Simulation summary

formula  space group  case  experiment  method  remark  result
rhombohedral DyTlSe$_2$  R-3m, #166  -  -  HSE06  doubtful: the run may have ended in a false, metastable or unconverged electronic or spin state  net magnetization 1.2 μB/atom
orthorhombic B$_3$N$_2$As  Fmm2, #42  -  -  GFN1-xTB (tight binding)  -  lowest q = 0 optical phonon frequency ν$_{opt}$ (minus sign if imaginary) -187.3 1/cm
orthorhombic Rb$_2$PdF$_3$Cl  Amm2, #38  -  -  r2SCAN  without LO-TO splitting  highest phonon wavenumber at q = 0 (without LO–TO splitting) 508 1/cm
tetragonal BaAg$_2$SnSe$_4$  P-42c, #112  -  BaAg2SnSe4 (orthorhombic, I222): density = 5.941 g/cm³ (X-ray density)  r2SCAN  -  calculated density 5.806 g/cm3; mean NN distance 2.704 Å; lattice parameter a 7.192 Å; unit cell dimension c 8.710 Å
rhombohedral La$_2$NiZrO$_6$  R-3, #148  -  -  HSE06  not the ground state  net magnetization 0.2 μB/atom
trigonal NiRh$_2$Ti$_3$  P-3m1, #164  -  -  optB88-vdW  -  mean density of states in a window of roughly ±0.2 eV centred on E$_F$ 1.252 states/eV per atom
FeZnPb2O6  R3  +3% uniaxial strain along [0001]  -  PBEsol  -  net magnetization 0.4 μB/atom
hexagonal MgMoN$_2$  P6$_3$/mmc, #194  +3% shear strain between [11-20] and [0001]  -  DD-RSH-CAM  -  strong-absorption onset (α = 10 μm⁻¹) 2.899 eV; reflectivity R(λ = 589 nm) 31.16 %; refractive index n (λ = 589 nm) 3.527; Im(ñ) at 589 nm 0.000; refractive index n (λ = 193 nm) 3.104; Im(ñ) at 193 nm 1.875